DFT results

At the PBE level, Fe3Sn2F13 (space group C2) shows an energy of formation of -2.17 eV/atom. According to r²SCAN+rVV10, NiCl3 (space group P-1) has an energy of formation of -0.83 eV/atom. At the r2SCAN level, AlCrSi (space group P3212) shows an energy of formation of -0.17 eV/atom. According to PBE, V2NaO4 (space group C2/m) has a density of 3.82 g/cm³, an energy above competing phases of 58 meV/atom, a cohesive energy of 5.71 eV/atom and a states at Fermi level of 0.42 per eV per atom. According to LDA, Na6Si2O7 (space group P1) has a density of 2.77 g/cm³. At the r2SCAN level, Ni4Eu3Ca (space group Pmm2) shows a net moment of 2.60 μB/atom. At the r2SCAN level, Ca2ScAlO5 (space group Cc) shows a computed band gap of 4.25 eV. According to DD-r²SCANH, AlKF4 (space group P4/mmm) has an excess of the least direct gap over the band gap by DD-r2SCANH of 0.44 eV. According to r2SCAN, CuLa5S4 (space group Cm) has an energy of formation of -1.96 eV/atom. According to r2SCAN, PdBaGe3 (space group I4mm) has a net moment of 0.00 μB/atom. At the HSE06 level, BiKF6 (space group R-3) shows a net moment of 0.00 μB/atom. According to r2SCAN, Mn3Zn (space group Cmcm) has a density of 6.60 g/cm³, an energy above competing phases of 0 meV/atom, a cohesive energy of 2.85 eV/atom and a states at Fermi level of 0.49 per eV per atom.